First-principles data

| crystal | space group | case | theory | ionization potential (IP) [eV] |
|---|---|---|---|---|
| RbBF4 | Pnma | (100) surface, ending in Rb over F, from the bulk band edges | DFT-HSE06 | 9.61 |
| Sr5Bi2O2 | P4/mmm | (102) surface, ending in half a plane of Sr over Sr and Sr, from the bulk band edges | DFT-HSE06 | 2.22 |